When monoclinic Mg<sub>3</sub>Cd<sub>2</sub>ZnO<sub>6</sub> (C2/m) is calculated with PBE, the ΔH<sub>mix</sub> relative to Mg<sub>5</sub>ZnO<sub>6</sub> (C2/m) and Cd<sub>5</sub>ZnO<sub>6</sub> (C2/m) is 45.63 meV atom⁻¹ and the reciprocal of the direction-averaged inverse hole effective mass is 1.481 m₀. When Mg2Cd3ZnO6 (C2/m) is calculated with r2SCAN+D3(BJ) (remark: doubtful: it includes the strain energy of another functional's geometry), the ΔH<sub>mix</sub> relative to Mg<sub>5</sub>ZnO<sub>6</sub> (C2/m) and Cd<sub>5</sub>ZnO<sub>6</sub> (C2/m) is 37.39 meV atom⁻¹.